Relaxed structures from a DFT study of these cases:
- an O vacancy with added N near the interface of orthorhombic HfO2(100) on amorphous SiO2
- an O vacancy near the interface of orthorhombic HfO2(100) on amorphous SiO2

They can include metastable forms and reference structures, such as a clean host or a free molecule. Learned potentials proposed many of the starting structures, and made any amorphous part.

A periodic cell (Hf50NO173Si37, charge +3), relaxed in r2SCAN:
261
Lattice="11.2608 0 0 0.0512 11.2991 0 0 0 25.829" pbc="T T T"
O 11.117 10.255 0.016
O 6.669 1.106 0.121
O 2.831 6.034 0.152
O 4.896 7.671 0.222
O 9.233 1.931 0.317
O 0.286 6.773 0.318
O 7.196 8.864 0.275
O 4.815 4.148 0.41
O 2.404 10.926 0.381
Hf 2.381 1.848 0.916
Hf 9.042 4.131 0.918
Hf 1.051 4.957 0.873
Hf 3.503 9.291 1.032
Hf 4.581 5.886 1.248
Hf 11.207 8.597 1.151
Hf 6.759 10.714 1.218
Hf 5.853 2.802 1.321
Hf 10.399 0.623 1.403
Hf 8.159 7.4 1.38
O 8.713 10.712 1.744
O 4.194 1.613 1.787
O 10.834 3.718 1.826
O 6.512 6.198 1.864
O 1.808 8.439 1.876
O 0.91 1.111 2.442
O 7.639 3.345 2.404
O 1.991 3.413 2.42
O 5.299 10.082 2.404
O 9.854 7.926 2.535
O 3.203 5.595 2.645
O 8.823 5.605 2.572
O 6.443 1.04 2.703
O 4.109 7.92 2.661
O 10.969 10.205 2.658
O 5.263 3.993 3.036
O 0.689 6.133 2.951
O 7.443 8.615 3.02
O 2.987 10.701 3.039
O 9.738 1.632 3.111
Hf 4.567 0.534 3.569
Hf 0.232 2.858 3.565
Hf 6.992 5.115 3.602
Hf 2.358 7.312 3.567
Hf 9.188 9.689 3.661
Hf 5.589 8.582 3.944
Hf 1.23 10.856 3.947
Hf 7.891 1.832 3.969
Hf 3.385 4.072 3.962
Hf 10.227 6.305 3.974
O 3.444 1.97 4.466
O 10.269 4.241 4.512
O 5.767 6.512 4.487
O 1.215 8.767 4.507
O 8.012 11.073 4.516
O 0.479 1.306 5.018
O 7.24 3.578 5.041
O 9.485 8.103 5.034
O 4.999 10.344 5.038
O 2.699 5.82 5.082
O 1.629 3.554 5.199
O 8.387 5.834 5.21
O 10.614 10.371 5.226
O 6.099 1.326 5.287
O 3.908 8.069 5.308
O 4.615 4.266 5.717
O 0.117 6.534 5.73
O 6.871 8.822 5.711
O 2.409 11.052 5.746
O 9.084 2.042 5.751
Hf 2.269 1.809 6.225
Hf 9.042 4.092 6.228
Hf 4.53 6.313 6.222
Hf 11.26 8.636 6.2
Hf 6.782 10.886 6.228
Hf 10.299 0.658 6.551
Hf 5.824 2.897 6.602
Hf 1.306 5.121 6.572
Hf 8.036 7.427 6.551
Hf 3.617 9.669 6.606
O 6.345 6.251 7.145
O 1.842 8.553 7.135
O 8.599 10.824 7.134
O 4.073 1.8 7.204
O 10.847 3.975 7.16
O 0.796 1.163 7.593
O 3.078 5.671 7.634
O 9.8 7.969 7.623
O 7.585 3.465 7.7
O 5.373 10.245 7.693
O 8.717 5.686 7.842
O 10.97 10.186 7.792
O 6.469 1.205 7.921
O 1.94 3.403 7.899
O 4.188 8.01 7.989
O 0.691 6.262 8.342
O 9.712 1.759 8.413
O 5.236 3.994 8.423
O 7.446 8.549 8.374
O 3.037 10.823 8.38
Hf 2.353 7.408 8.733
Hf 9.108 9.759 8.8
Hf 4.7 0.688 8.898
Hf 0.139 2.911 8.887
Hf 6.924 5.218 8.863
Hf 1.176 10.883 9.087
Hf 3.407 4.012 9.243
Hf 10.086 6.468 9.157
Hf 7.874 1.956 9.28
Hf 5.649 8.752 9.325
O 5.689 6.61 9.753
O 1.24 8.782 9.761
O 10.36 4.424 9.876
O 8.099 11.226 9.885
O 3.498 1.982 9.958
O 0.595 1.303 10.124
O 2.762 5.825 10.184
O 9.47 8.203 10.208
O 10.583 10.448 10.287
O 5.043 10.543 10.345
O 7.299 3.75 10.393
O 8.349 5.999 10.432
O 6.158 1.535 10.593
O 1.611 3.57 10.583
O 4.17 8.296 10.844
O 11.186 6.649 11.046
O 2.18 10.952 11.031
O 9.167 2.25 11.074
O 4.557 4.272 11.06
O 6.946 8.958 11.063
Hf 4.483 6.333 11.326
Hf 11.101 8.766 11.337
Hf 2.177 1.65 11.481
Hf 9.044 4.291 11.476
Hf 1.167 5.284 11.645
Hf 6.791 11.007 11.627
Hf 10.023 0.532 11.672
O 2.311 7.226 11.942
Hf 8.018 7.492 11.943
N 1.927 8.389 11.96
Hf 5.977 3.067 12.061
Hf 3.546 9.896 12.062
O 6.286 6.045 12.242
O 0.295 1.541 12.638
O 10.929 4.107 12.596
O 8.51 11.131 12.552
O 3.538 0.75 12.861
O 9.693 8.216 12.86
O 10.984 10.248 12.882
O 8.783 5.744 13.013
O 6.133 1.27 13.076
O 5.332 10.292 13.122
O 7.702 3.598 13.186
O 2.012 3.161 13.286
Si 0.37 2.923 13.459
O 4.575 3.31 13.509
O 1.877 5.689 13.455
O 4.374 6.636 13.68
O 6.943 7.91 13.688
Si 4.9 0.467 13.781
Si 6.039 6.614 13.789
O 2.757 9.477 13.904
Si 10.321 9.227 14.002
Si 8.055 4.873 14.206
Si 3.265 3.392 14.415
Si 2.977 6.15 14.531
O 0.372 8.517 14.636
O 6.629 5.477 14.762
O 11.081 2.779 14.91
Si 1.911 8.806 15.11
O 9.228 9.568 15.12
O 3.282 4.77 15.274
O 4.817 0.614 15.389
O 2.905 2.232 15.471
O 9.03 4.842 15.469
O 2.569 7.358 15.467
O 0.378 0.329 15.902
Si 11.058 1.8 16.207
Si 4.15 1.745 16.4
O 9.566 7.31 16.399
O 5.085 3.075 16.513
O 1.848 9.605 16.508
O 9.504 1.602 16.574
Si 9.244 8.895 16.629
Si 9.526 5.733 16.763
Si 0.62 10.497 17.076
O 10.927 5.054 17.195
O 0.609 2.61 17.337
O 7.51 3.105 17.271
O 10.52 9.629 17.326
O 7.83 9.104 17.415
Si 6.044 3.568 17.733
Si 8.687 2.183 17.844
O 3.712 1.321 17.891
O 8.609 5.54 18.046
O 6.078 5.146 18.129
Si 11.125 3.773 18.193
O 0.987 11.278 18.434
O 8.032 0.958 18.648
O 9.732 3.089 18.699
Si 7.104 8.884 18.892
O 5.582 2.723 19.024
Si 7.337 5.782 18.985
O 5.489 9.029 19.161
O 7.343 7.35 19.285
Si 4.284 1.822 19.357
O 0.759 4.203 19.43
O 1.287 6.836 19.666
Si 8.467 0.083 19.936
O 7.832 9.926 19.887
Si 0.386 10.908 19.9
O 10.103 11.267 19.941
O 0.568 9.323 19.993
O 4.756 0.519 20.152
O 3.315 2.651 20.374
O 7.497 5.028 20.396
Si 1.197 5.392 20.4
O 3.093 8.685 20.363
Si 1.557 8.19 20.525
Si 4.698 8.746 20.577
O 2.666 5.106 20.974
O 1.06 0.418 21.076
O 8.048 0.886 21.247
O 5.115 4.337 21.161
O 5.196 7.386 21.311
Si 3.608 3.894 21.415
Si 4.725 0.138 21.729
Si 6.609 4.596 21.676
O 0.174 5.497 21.655
O 5.073 9.862 21.695
O 1.069 7.926 22.056
O 7.241 3.24 22.258
O 3.302 0.417 22.385
Si 7.279 1.644 22.407
Si 1.725 0.651 22.513
O 5.802 1.011 22.557
O 6.498 5.742 22.824
Si 0.425 6.622 22.793
Si 5.459 6.988 22.86
O 3.444 3.654 23.019
O 1.429 2.134 23.101
O 4.069 6.681 23.628
O 10.322 6.789 23.641
O 1.224 10.891 23.628
O 6.161 8.192 23.726
O 8.13 1.392 23.771
O 1.57 6.206 23.847
Si 2.539 2.842 24.084
Si 2.792 6.954 24.611
O 3.318 1.738 24.957
O 2.614 8.484 25.127
Si 7.885 1.936 25.238
Si 10.1 6.45 25.218
Si 5.837 8.687 25.204
Si 1.112 11.084 25.205
O 1.863 3.578 25.439
O 10.593 4.788 25.463
O 7.383 3.437 25.594
O 5.162 10.114 25.592
O 0.558 1.254 25.74
O 8.56 5.905 25.793
O 9.598 7.999 25.816

A periodic cell (Hf50NO173Si37, charge +2, net moment 1 μB), relaxed in r2SCAN:
261
Lattice="11.2608 0 0 0.0512 11.2991 0 0 0 25.829" pbc="T T T"
O 9.626 7.97 0.003
O 11.155 10.222 0.013
O 6.699 1.067 0.135
O 2.852 5.999 0.184
O 4.921 7.632 0.219
O 9.258 1.9 0.318
O 0.31 6.742 0.339
O 7.22 8.828 0.274
O 4.83 4.113 0.445
O 2.435 10.899 0.374
Hf 2.408 1.825 0.917
Hf 9.062 4.103 0.948
Hf 1.069 4.923 0.905
Hf 3.53 9.268 1.052
Hf 11.239 8.573 1.166
Hf 6.794 10.677 1.24
Hf 4.609 5.861 1.276
Hf 10.427 0.599 1.421
Hf 5.878 2.77 1.357
Hf 8.188 7.371 1.402
O 4.219 1.567 1.783
O 10.856 3.678 1.845
O 8.749 10.682 1.753
O 6.544 6.163 1.881
O 1.836 8.409 1.893
O 7.674 3.309 2.429
O 2.022 3.389 2.421
O 5.321 10.05 2.409
O 0.945 1.082 2.452
O 9.89 7.893 2.55
O 8.855 5.576 2.582
O 4.145 7.884 2.647
O 6.473 1.004 2.724
O 3.253 5.565 2.691
O 10.998 10.178 2.674
O 0.729 6.09 2.967
O 7.475 8.602 3.017
O 9.77 1.596 3.128
O 5.297 3.942 3.066
O 3.012 10.662 3.05
Hf 4.592 0.5 3.59
Hf 0.267 2.826 3.591
Hf 7.023 5.081 3.634
Hf 2.405 7.287 3.593
Hf 9.231 9.651 3.692
Hf 7.924 1.795 4.006
Hf 3.416 4.039 4.004
Hf 10.267 6.267 3.997
Hf 5.62 8.549 3.954
Hf 1.256 10.825 3.974
O 3.467 1.935 4.477
O 10.297 4.199 4.527
O 5.789 6.484 4.49
O 1.239 8.732 4.519
O 8.055 11.035 4.542
O 0.504 1.277 5.043
O 9.522 8.065 5.045
O 5.032 10.309 5.042
O 7.273 3.541 5.063
O 2.726 5.796 5.128
O 1.66 3.527 5.218
O 8.423 5.794 5.203
O 6.139 1.284 5.307
O 3.91 8.044 5.259
O 10.656 10.332 5.267
O 4.637 4.231 5.738
O 6.9 8.781 5.71
O 9.119 1.997 5.786
O 0.147 6.491 5.753
O 2.425 11.021 5.758
Hf 0.057 8.587 6.244
Hf 2.283 1.78 6.26
Hf 9.075 4.059 6.26
Hf 4.541 6.309 6.253
Hf 6.82 10.842 6.256
Hf 10.33 0.613 6.607
Hf 5.836 2.858 6.629
Hf 1.357 5.101 6.634
Hf 8.08 7.382 6.559
Hf 3.625 9.626 6.603
O 6.386 6.189 7.114
O 4.105 1.702 7.197
O 10.892 3.933 7.19
O 1.882 8.519 7.17
O 8.629 10.778 7.187
O 0.833 1.118 7.642
O 9.844 7.92 7.632
O 7.606 3.416 7.706
O 3.136 5.631 7.7
O 5.389 10.199 7.695
O 8.754 5.645 7.818
O 10.988 10.154 7.84
O 6.502 1.14 7.942
O 1.99 3.363 7.91
O 4.243 7.933 7.862
O 7.48 8.504 8.348
O 5.239 3.924 8.426
O 0.759 6.22 8.374
O 3.06 10.735 8.415
O 9.739 1.721 8.475
Hf 9.17 9.675 8.845
Hf 4.703 0.642 8.914
Hf 0.197 2.863 8.921
Hf 6.915 5.186 8.864
Hf 2.458 7.405 8.867
Hf 10.166 6.368 9.155
Hf 1.214 10.744 9.167
Hf 7.886 1.925 9.292
Hf 3.41 4.04 9.306
Hf 5.655 8.668 9.255
O 5.686 6.597 9.689
O 1.19 8.71 9.752
O 3.485 1.938 9.946
O 10.295 4.307 9.851
O 8.213 11.205 9.972
O 0.535 1.186 10.193
O 9.557 8.091 10.2
O 2.704 5.817 10.255
O 7.29 3.684 10.382
O 8.368 5.906 10.352
O 10.627 10.297 10.383
O 5.045 10.441 10.374
O 6.116 1.462 10.537
O 3.835 8.186 10.549
O 1.603 3.505 10.601
O 6.947 8.954 10.925
O 4.626 4.292 11.033
O 11.26 6.56 11.104
O 2.248 10.831 11.126
O 9.036 2.148 11.244
Hf 4.441 6.387 11.413
Hf 2.231 1.554 11.506
Hf 9.017 4.251 11.499
Hf 11.257 8.631 11.499
Hf 6.75 10.992 11.538
Hf 10.157 0.525 11.597
Hf 8.105 7.482 11.716
Hf 1.237 5.215 11.831
Hf 5.932 3.068 12.046
O 6.347 6.294 12.158
Hf 3.668 9.661 12.168
N 1.874 8.41 12.429
O 10.845 3.951 12.491
O 0.381 1.486 12.661
O 8.496 10.857 12.662
O 3.65 0.877 12.824
O 3 5.832 12.801
O 9.609 8.366 12.768
O 8.793 5.82 12.936
O 6.242 1.283 13.045
O 10.832 10.418 13.018
O 4.639 7.755 13.097
O 5.422 10.356 13.095
O 1.969 3.253 13.234
O 7.483 3.821 13.181
Si 0.342 2.896 13.438
O 4.582 3.341 13.542
O 7.271 8.244 13.502
Si 9.399 9.794 13.544
Si 6.09 7.2 13.565
O 1.101 8.47 13.553
Si 4.968 0.524 13.754
O 0.845 5.75 13.813
Si 7.841 5.161 14.114
O 3.106 9.9 14.145
Si 2.334 6.026 14.333
Si 3.228 3.432 14.373
O 6.495 5.995 14.61
O 11.033 2.762 14.885
Si 2.168 8.872 14.894
O 2.698 7.366 15.148
O 9.04 9.713 15.088
O 2.98 4.809 15.164
O 4.912 0.725 15.363
O 2.891 2.239 15.412
O 8.748 4.972 15.424
O 0.333 0.354 15.912
Si 11.004 1.819 16.201
O 1.422 9.345 16.221
Si 4.152 1.815 16.344
O 9.515 7.388 16.255
O 4.997 3.209 16.49
Si 9.095 8.936 16.527
O 9.447 1.632 16.576
Si 9.414 5.814 16.654
O 10.805 5.072 17.039
Si 0.468 10.423 16.973
O 7.445 3.175 17.221
O 0.539 2.643 17.335
O 7.684 9.061 17.348
O 10.308 9.701 17.292
Si 5.99 3.665 17.694
O 3.73 1.352 17.835
Si 8.618 2.264 17.815
O 8.583 5.697 18.011
Si 11.043 3.858 18.11
O 6.05 5.236 18.101
O 1.028 11.046 18.358
O 7.953 1.072 18.663
O 9.654 3.194 18.654
Si 7.041 8.916 18.867
O 5.544 2.807 18.984
Si 7.31 5.855 18.964
O 5.43 9.064 19.162
Si 4.281 1.856 19.306
O 0.686 4.328 19.327
O 7.29 7.407 19.349
O 1.286 6.895 19.683
O 10.054 0.062 19.778
O 7.821 9.987 19.79
Si 0.364 10.883 19.846
Si 8.462 0.141 19.881
O 4.786 0.565 20.107
O 0.435 9.311 20.119
O 3.29 2.651 20.332
O 7.469 5.039 20.341
Si 1.181 5.43 20.365
O 3.033 8.785 20.383
Si 1.519 8.228 20.579
Si 4.647 8.789 20.584
O 2.652 5.094 20.906
O 1.039 0.412 21.023
O 5.098 4.317 21.168
O 8.1 0.861 21.261
O 5.11 7.418 21.32
Si 3.581 3.885 21.387
Si 6.603 4.6 21.634
O 0.19 5.498 21.649
Si 4.728 0.186 21.686
O 5.071 9.909 21.679
O 1.106 7.904 22.116
O 7.276 3.253 22.2
O 3.29 0.463 22.314
Si 7.303 1.659 22.385
Si 1.706 0.647 22.471
O 5.81 1.053 22.512
O 6.5 5.763 22.765
Si 0.451 6.588 22.821
Si 5.439 6.99 22.851
O 3.388 3.644 22.987
O 1.391 2.119 23.081
O 4.079 6.636 23.646
O 1.25 10.883 23.609
O 10.344 6.748 23.662
O 6.148 8.189 23.715
O 8.124 1.414 23.766
O 1.592 6.153 23.87
Si 2.507 2.822 24.07
Si 2.808 6.914 24.64
O 3.301 1.714 24.924
O 2.63 8.446 25.14
Si 10.123 6.418 25.244
Si 5.856 8.659 25.212
Si 1.143 11.061 25.197
Si 7.9 1.915 25.253
O 1.865 3.556 25.439
O 10.613 4.758 25.488
O 7.397 3.411 25.624
O 5.183 10.085 25.607
O 0.583 1.225 25.744
O 8.581 5.876 25.807

A periodic cell (Hf50NO173Si37, charge +2, net moment 1 μB), relaxed in r2SCAN:
261
Lattice="11.2608 0 0 0.0512 11.2991 0 0 0 25.829" pbc="T T T"
O 11.111 10.221 0.008
O 6.681 1.063 0.122
O 2.844 6.002 0.086
O 9.241 1.892 0.297
O 0.297 6.757 0.297
O 4.891 7.656 0.264
O 7.191 8.846 0.277
O 4.83 4.109 0.35
O 2.397 10.895 0.387
Hf 2.368 1.802 0.924
Hf 9.051 4.097 0.908
Hf 1.077 4.952 0.896
Hf 3.498 9.275 1.081
Hf 4.572 5.823 1.222
Hf 11.184 8.57 1.152
Hf 6.752 10.68 1.247
Hf 5.846 2.766 1.299
Hf 10.395 0.589 1.409
Hf 8.14 7.372 1.377
O 8.711 10.685 1.748
O 4.186 1.596 1.794
O 10.836 3.684 1.816
O 6.508 6.163 1.831
O 1.793 8.394 1.841
O 0.894 1.07 2.445
O 1.969 3.341 2.425
O 7.623 3.307 2.386
O 5.28 10.031 2.417
O 3.093 5.526 2.514
O 9.83 7.9 2.536
O 8.814 5.574 2.562
O 6.423 1.005 2.71
O 4.061 7.883 2.748
O 10.966 10.17 2.664
O 0.632 6.104 2.911
O 5.234 4.023 2.963
O 7.425 8.596 3.019
O 2.974 10.673 3.015
O 9.724 1.609 3.105
Hf 2.279 7.247 3.535
Hf 4.557 0.487 3.591
Hf 0.209 2.826 3.573
Hf 6.997 5.084 3.576
Hf 9.178 9.664 3.675
Hf 3.361 4.026 3.899
Hf 7.88 1.805 3.974
Hf 10.187 6.293 3.987
Hf 5.575 8.546 3.995
Hf 1.232 10.832 3.968
O 5.786 6.47 4.447
O 3.441 1.932 4.472
O 10.257 4.229 4.499
O 1.247 8.75 4.499
O 8.014 11.062 4.519
O 0.479 1.282 5.021
O 7.225 3.56 5.022
O 2.728 5.766 4.961
O 9.491 8.086 5.036
O 4.987 10.313 5.051
O 1.627 3.528 5.177
O 8.381 5.824 5.216
O 10.621 10.352 5.223
O 6.078 1.297 5.298
O 4.038 8.016 5.503
O 4.614 4.177 5.649
O 9.063 2.03 5.739
O 0.149 6.54 5.686
O 6.909 8.824 5.704
O 2.439 11.034 5.757
Hf 2.272 1.796 6.239
Hf 9.043 4.074 6.234
Hf 4.564 6.171 6.177
Hf 11.273 8.635 6.219
Hf 6.772 10.857 6.248
Hf 1.313 5.117 6.539
Hf 10.283 0.649 6.567
Hf 5.847 2.866 6.614
Hf 8.043 7.436 6.578
Hf 3.595 9.624 6.713
O 10.842 3.953 7.125
O 1.837 8.545 7.138
O 6.322 6.322 7.172
O 8.577 10.809 7.157
O 4.055 1.912 7.327
O 3.022 5.835 7.47
O 0.788 1.171 7.578
O 9.806 7.977 7.62
O 7.587 3.475 7.701
O 5.39 10.224 7.719
O 8.711 5.699 7.837
O 10.931 10.222 7.773
O 6.473 1.206 7.928
O 1.925 3.429 7.86
O 5.255 4.095 8.339
O 0.639 6.178 8.321
O 9.698 1.767 8.391
O 4.045 8.19 8.428
O 7.441 8.538 8.425
O 3.03 10.878 8.377
Hf 2.258 7.344 8.818
Hf 9.103 9.765 8.849
Hf 4.74 0.598 8.934
Hf 0.133 2.897 8.878
Hf 6.938 5.243 8.87
Hf 1.163 10.845 9.082
Hf 3.492 3.725 9.195
Hf 10.094 6.469 9.165
Hf 7.868 1.998 9.318
Hf 5.697 8.699 9.522
O 1.04 8.808 9.586
O 10.322 4.415 9.815
O 8.13 0.012 9.944
O 5.755 6.592 9.87
O 3.463 1.823 9.989
O 2.865 5.534 9.962
O 0.577 1.25 10.105
O 9.543 8.194 10.209
O 10.569 10.437 10.299
O 7.301 3.798 10.414
O 8.341 6.031 10.436
O 5.032 10.498 10.409
O 6.162 1.555 10.597
O 1.561 3.487 10.552
O 9.197 2.314 11.047
O 4.543 4.068 10.989
O 11.18 6.579 11.075
O 2.36 7.305 11.056
O 7.142 9.1 11.063
O 2.17 10.848 11.083
Hf 4.364 6.222 11.303
Hf 11.199 8.77 11.343
Hf 2.138 1.546 11.503
Hf 9.086 4.334 11.464
Hf 1.335 5.281 11.502
O 4.607 8.228 11.454
Hf 9.976 0.553 11.621
Hf 6.787 11.095 11.681
Hf 8.122 7.551 11.901
N 1.996 8.317 11.862
Hf 5.963 3.226 12.168
Hf 3.57 9.822 12.244
O 0.249 1.603 12.593
O 11.005 4.242 12.579
O 5.848 5.568 12.557
O 8.494 11.244 12.622
O 9.708 8.298 12.844
O 10.966 10.342 12.85
O 3.51 0.771 12.916
O 2.775 5.843 12.915
O 8.783 5.804 12.97
O 6.109 1.385 13.098
O 1.993 3.24 13.222
O 7.853 3.611 13.236
O 5.384 10.389 13.207
Si 0.359 2.988 13.397
O 6.906 7.748 13.464
O 4.552 3.345 13.634
Si 4.898 0.565 13.815
Si 6.054 6.487 13.926
Si 10.243 9.377 13.967
O 2.77 9.552 14.055
Si 8.216 4.898 14.223
Si 3.172 3.428 14.412
Si 3.113 6.222 14.504
O 4.603 6.838 14.51
O 0.259 8.71 14.664
O 11.122 2.821 14.867
O 6.879 5.51 14.912
Si 1.809 8.831 15.123
O 9.113 9.634 15.082
O 2.929 4.8 15.221
O 2.189 7.263 15.257
O 4.818 0.718 15.426
O 9.281 4.897 15.422
O 2.833 2.262 15.475
O 0.39 0.373 15.898
Si 11.076 1.857 16.168
Si 4.093 1.827 16.406
O 9.569 7.387 16.402
O 9.512 1.683 16.516
O 4.989 3.186 16.548
Si 9.184 8.963 16.59
O 1.763 9.55 16.578
Si 9.586 5.807 16.759
Si 0.571 10.532 17.074
O 7.47 3.119 17.24
O 0.601 2.682 17.306
O 10.971 5.181 17.31
O 10.419 9.742 17.305
O 7.761 9.13 17.374
Si 6.017 3.606 17.734
Si 8.689 2.233 17.794
O 3.67 1.381 17.899
O 8.566 5.564 17.958
Si 11.136 3.824 18.201
O 6.055 5.174 18.153
O 0.864 0.043 18.427
O 8.097 0.977 18.601
O 9.719 3.15 18.661
Si 7.074 8.903 18.861
O 5.588 2.732 19.024
Si 7.342 5.812 18.957
O 5.461 9.02 19.147
O 7.362 7.379 19.269
Si 4.277 1.847 19.357
O 0.778 4.17 19.464
O 1.313 6.82 19.665
O 7.79 9.964 19.842
Si 8.46 0.104 19.91
O 0.599 9.324 19.905
Si 0.373 10.909 19.896
O 10.085 11.227 20.023
O 4.736 0.524 20.131
O 3.332 2.667 20.403
O 7.512 5.054 20.372
Si 1.208 5.382 20.412
O 3.091 8.682 20.403
Si 1.548 8.191 20.505
Si 4.699 8.752 20.579
O 2.668 5.109 21.015
O 1.066 0.395 21.078
O 8.002 0.927 21.196
O 5.128 4.36 21.183
O 5.221 7.401 21.309
Si 3.624 3.904 21.447
O 0.162 5.507 21.644
Si 4.724 0.151 21.71
Si 6.634 4.624 21.662
O 5.1 9.88 21.679
O 0.987 7.965 22.018
O 7.266 3.269 22.251
O 3.303 0.397 22.381
Si 7.268 1.671 22.386
Si 1.728 0.635 22.516
O 5.781 1.057 22.529
O 6.537 5.771 22.811
Si 0.399 6.645 22.774
Si 5.476 6.999 22.858
O 3.456 3.643 23.047
O 1.44 2.12 23.104
O 4.085 6.673 23.608
O 10.304 6.771 23.638
O 1.225 10.872 23.626
O 8.112 1.377 23.746
O 6.147 8.202 23.744
O 1.577 6.252 23.793
Si 2.546 2.821 24.102
Si 2.801 6.963 24.584
O 3.317 1.703 24.962
O 2.646 8.485 25.115
Si 7.888 1.898 25.227
Si 10.103 6.42 25.218
Si 5.817 8.673 25.23
Si 1.11 11.049 25.206
O 1.867 3.547 25.459
O 10.605 4.768 25.464
O 7.39 3.399 25.578
O 5.149 10.101 25.624
O 0.553 1.218 25.737
O 8.563 5.873 25.788
O 9.59 7.967 25.816
